Simulation summary

yttrium scandium aluminum nitride Y3Sc2AlN6 (Cm), under biaxial strain of -0.8% in the (100) plane | DFT-r2SCAN | energy difference ΔE with respect to the unstrained lattice: 2.100 meV per atom | ⟨σ∥⟩ (tension positive): -3.168 GPa
CaScBiTe2Se2 (P2/m), at the lattice parameters of CaYScTe2Se2 | DFT-HSE06 | calculated band gap: 1.21 eV